PBE predicts that YSc2GaN4 (space group P4/mmm) (on the lattice of YSc2InN4) has a computed band gap Eg of 0.4 eV.
When TiO2 (phase not stated) is measured, the band gap is 3.2 eV (pure). HSE06 predicts that TiO2 (space group P3221) has a computed band gap Eg of 5.1 eV.